{"formula": "wurtzite AlN", "case": "boron–nitrogen defect pair (B_Al–Nᵢ), Cs-symmetric defect, net charge +1", "xc": "RPBE at r2SCAN's lattice", "remark": "the ground state's spin is unsure", "nitrogen–nitrogen bond distance in the defect centre [Å]": 1.285, "mean B–N distance (defect B to 4 N neighbours) [Å]": 1.616}
{"formula": "wurtzite GaN", "case": "aluminum–nitrogen defect pair (Al_Ga–Nᵢ), C1 geometry, q = 0", "xc": "PBEsol at r2SCAN's lattice", "nitrogen–nitrogen bond distance in the defect centre [Å]": 1.364, "mean Al–N distance (defect Al to 4 N neighbours) [Å]": 1.890}